alpha-aluminium oxide (space group R-3c, no. 167), gallium on the aluminum site
functional: G0W0@r²SCAN + r²SCAN relaxation energies
remark: the host's gap may be too narrow; not converged with the cell's size; not checked against measurements
E(2-/0) - E_VBM: 8.52 eV

zinc-blende SiGe, sulfur on the silicon site, an ordered alloy, in its lowest form at each charge
functional: r2SCAN
remark: not checked against measurements
E(0/1+) - E_VBM: 0.47 eV
pressure coefficient of ε(+1/0) − EV: -1 meV/GPa
d[EC − ε(+1/0)]/dP: -17 meV/GPa

hafnium zirconate (HfZrO4) (space group P2_1, no. 4), silicon on the oxygen site, an ordered alloy, on the 2a site with 2 Zr + 1 Hf + 1 O neighbours at a mean 2.21 Å
functional: r²SCAN with HSE06 band edges
remark: a charge may not be stable; the host's gap may be too narrow
E(1+/2+) - E_VBM: 3.81 eV
E_CBM - E(1+/2+): 1.89 eV
E(0/1+) - E_VBM: 3.91 eV
E_CBM - E(0/1+): 1.79 eV

GeSi3 (space group P-4m2, no. 115), hafnium on the silicon site, an ordered alloy, on the 2g site with 2 Si + 2 Ge neighbours at a mean 2.38 Å
functional: DD-RSH-CAM
remark: spin-orbit coupling matters here, and is left out; less sure for a partly filled d or f shell; a charge may not be stable; this method missed its lab check
E(0/2+) - E_VBM: 0.06 eV
E_CBM - E(0/2+): 0.84 eV

gallium(III) arsenide (GaAs), carbon on the gallium site
functional: DD-RSH-CAM
remark: spin-orbit coupling matters here, and is left out; this method missed its lab check
E(0/1+) - E_VBM: 1.02 eV
E_CBM - E(0/1+): 0.55 eV
E(1-/0) - E_VBM: 1.33 eV
E_CBM - E(1-/0): 0.25 eV
lab value: GaAs (F-43m): defect level below the conduction band = 6 meV (for C, donor), defect level below the conduction band = 5.913 meV (for C, donor, Ga site), defect level above the valence band = 0.026 eV (for C, shallow acceptor), defect level above the valence band = 26.5 meV (for C, acceptor)

rutile stannic oxide, barium on the tin site
functional: r²SCAN with HSE06 band edges
remark: the host's gap may be too narrow; the carriers probably lie mostly on the host's atoms
E(0/2+) - E_VBM: 0.64 eV
E_CBM - E(0/2+): 2.21 eV
E(1-/0) - E_VBM: 1.04 eV
E_CBM - E(1-/0): 1.81 eV
E(2-/1-) - E_VBM: 1.96 eV
E_CBM - E(2-/1-): 0.89 eV

ferroelectric LiTaO3 (space group R3c), Mg on Ta's site
functional: r²SCAN with HSE06 band edges
remark: the host's gap is unsure; the carriers probably lie mostly on the host's atoms
E(0/1+) - E_VBM: 1.20 eV
E_CBM - E(0/1+): 4.23 eV

lead zirconate titanate 50/50 (Pb2ZrTiO6) (space group R3m, no. 160), molybdenum interstitial
functional: DD-RSH-CAM
remark: a lower state may be missing; less sure for a partly filled d or f shell; this method missed its lab check
E(3+/4+) - E_VBM: 2.14 eV
E_CBM - E(3+/4+): 2.25 eV
E(2+/3+) - E_VBM: 2.87 eV
E_CBM - E(2+/3+): 1.51 eV
E(1+/2+) - E_VBM: 3.20 eV
E_CBM - E(1+/2+): 1.19 eV

CuAu-ordered GaAlAs2 (space group P-4m2, no. 115), lead on the aluminum site, an ordered alloy
functional: DD-RSH-CAM
remark: spin-orbit coupling matters here, and is left out; this method missed its lab check
E(0/1+) - E_VBM: 1.56 eV
E_CBM - E(0/1+): 0.47 eV
E(1-/0) - E_VBM: 1.85 eV
E_CBM - E(1-/0): 0.19 eV

tetragonal germanium oxide, vacancy–vacancy defect pair (V_O–V_O), in its lowest form at each charge
functional: DD-r²SCAN
remark: not checked against measurements
E(1+/2+) - E_VBM: 3.72 eV
pressure coefficient of ε(+2/+1) − EV: 6 meV/GPa
d[EC − ε(+2/+1)]/dP: 47 meV/GPa

indium gallium zinc oxide (InGaZnO4) (space group P2/m, no. 10), phosphorus on the oxygen site, with its cations ordered, on the O site with 3 In + 1 Zn neighbours at a mean 2.12 Å, net spin 0 μB at charge +7 and 1 μB at charge +6, in a metastable form at charge +6
functional: HSE06
remark: it has rearranged away from the named sites; one charge is never the lowest (negative U); an unsure charge correction
E(6+/7+) - E_VBM: 1.79 eV
E_CBM - E(6+/7+): 1.22 eV

Na_Mo defect in a free-standing 2H-MoS2 monolayer
functional: HSE06
remark: such values missed their lab check
E(0/1+) - E_VBM: 0.22 eV
E_CBM - E(0/1+): 2.00 eV
(+1/0) charge transition level relative to the vacuum level: -6.15 eV
E(1-/0) - E_VBM: 1.13 eV
E_CBM - E(1-/0): 1.09 eV
(0/-1) charge transition level relative to the vacuum level: -5.24 eV

diamond (carbon), tungsten interstitial
functional: r²SCAN with HSE06 band edges
remark: a lower state may be missing; not converged with the cell's size; spin-orbit coupling matters here, and is left out; less sure for a partly filled d or f shell; the host's gap may be too narrow
E(0/1+) - E_VBM: 1.05 eV
E_CBM - E(0/1+): 4.25 eV
E(1-/0) - E_VBM: 4.81 eV
E_CBM - E(1-/0): 0.49 eV

arsenic(III) selenide (As2Se3) (space group C2/m, no. 12), phosphorus on the arsenic site, on the 4i site with 3 Se neighbours at a mean 2.47 Å
functional: r²SCAN+rVV10 with HSE06 band edges
remark: a charge may not be stable; this method missed its lab check
E(2-/0) - E_VBM: 0.90 eV
E_CBM - E(2-/0): 0.16 eV

sinoite (disilicon dinitride oxide), zinc on the silicon site, net spin 1 μB at charge -1 and 0 μB at charge -2
functional: HISS
remark: this method missed its lab check
E(2-/1-) - E_VBM: 2.42 eV
E_CBM - E(2-/1-): 5.01 eV

single N-for-S substitution in a freestanding 2H-WS2 monolayer strained in plane to εxx = εyy = +2%
functional: r²SCAN+rVV10 + spin-orbit coupling
remark: such values missed their lab check
E(0/1+) - E_VBM: -0.16 eV
E_CBM - E(0/1+): 1.58 eV
(+1/0) charge transition level relative to the vacuum level: -5.95 eV
E(1-/0) - E_VBM: 0.76 eV
E_CBM - E(1-/0): 0.66 eV
(0/-1) charge transition level relative to the vacuum level: -5.03 eV